Task: estimate the r2SCAN on r2SCAN+rVV10 geometries result for an unsupported 8-cation-layer Hf0.5Zr0.5O2 (011) slab cleaved from the monoclinic P21/c phase (Hf and Zr in alternate planes, 1×2 cell, bare) (remark: not checked against measurements).
Answer: specific surface energy (mean of both faces) 1.67 J/m², ΔE vs. bulk monoclinic (P21/c) 488.6 meV per cation and absolute vacuum-level difference between the two surfaces 0.00 eV